Simulation summary

zinc tin antimonide(110) slab (I-42d), 8.9 Å thick film
functional: HSEsol
computed lowest direct band-gap energy E_dir: 1.065 eV
experiment: bulk ZnSnSb2 (chalcopyrite, I-42d): band gap 0.4 eV

potassium, thin (0001)-oriented layer, thickness ~8 Å, Na replacing the outermost K atoms
functional: DFT-PBE
average nearest-neighbor distance ⟨dNN⟩: 3.614 Å
out-of-plane distance between the outermost atoms: 2.404 Å

ordered Mg0.5Cd0.25Zn0.25O (Cm), La_Mg defect (site 2 of 2), sublattice concentration 1/8
functional: DFT-PBEsol
remark: doubtful: it includes the strain energy of another functional's geometry
substitution energy: -0.7 eV

TiTa2Nb2N5 (C2/m)
functional: r2SCAN+SOC
average DOS within approximately ±0.2 eV of the Fermi level: 0.337 states/eV per atom

Sn2Si4C5Ge (Pm), neutral V_Si defect (site 2 of 4), 24 atoms per supercell
functional: DFT-PBE
average DOS within approximately ±0.4 eV of the Fermi level: 0.146 states/eV per atom

Ti2VFe3 (P-3m1)
functional: DFT-PBE
magnetization M: 0.1 Bohr magnetons per atom

ZrTiSi4 (Amm2), (010) surface, 5.4 Å film
functional: SevenNet-l3i5 (machine-learned potential)
surface energy per unit area: 2.0 J/m2

Sb4Ga2Se6Te3 (Cm), isolated sheet, thickness of 2 layers
functional: PBE+D3(BJ)
remark: doubtful: the gap is so narrow that the bands may be inverted
me*: 0.37 m_e

Sb2AsS2 (C2/m), neutral V_As defect, supercell size: 30 atoms, reference: pure elements
functional: MACE-MPA-0 (machine-learned potential)
energy of formation: 0.9 eV

ordered In0.5Ga0.5P0.5Sb0.5 (Pmm2), Ge_Sb defect, doped with 25% germanium
functional: DFT (LDA)
computed energy separation between the highest filled and lowest empty states: 0.000 eV

ordered PbZr0.5Ti0.5O3 (P4mm), N_O defect (next to 1 Ti), doped with 8.33% nitrogen
functional: DFT (r2SCAN)
cell spin magnetic moment: 1 μ_B
maximum local spin moment: 0.517 μ_B

MoGeSi(001) slab (Cmcm), 4.6 Å thick film
functional: SevenNet-0 (machine-learned potential)
surface energy per unit area: 0.9 J/m2

pyrochlore La2Hf2O7 (Fd-3m)
functional: DFT (r2SCAN)
mass per unit volume: 7.998 g/cm³
average nearest-neighbor distance ⟨dNN⟩: 2.149 Å
a: 10.74 Å
avg. distance from Hf to its 6 NNs: 2.082 Å
experiment: density 7.84 g/cm³ (pyrochlore), a = 10.764 Å (pyrochlore, powder, calcined at 1300 °C, synchrotron XRD)

magnesium germanium nitride (R-3m), C_N defect, sublattice concentration 1/14
functional: DFT (LDA)
cell spin magnetic moment: 1 μ_B
maximum local spin moment: 0.414 μ_B

CrMnTe2(10-10) slab (P-3m1), 14.2 Å thick film
functional: DFT-PBE
remark: doubtful: it includes the strain energy of another functional's geometry
surface energy per unit area: 0.5 J/m2

Hf4AuCu (C2/m), (100) surface, 22.9 Å film
functional: revPBE
remark: doubtful: it includes the strain energy of another functional's geometry
surface energy per unit area: 2.8 J/m2